{"compound": "scandium zirconium arsenide (Sc2ZrAs3)", "space_group": "I4/mmm", "method": "DFT-HSE06", "calculated electronic band gap [eV]": 0.0}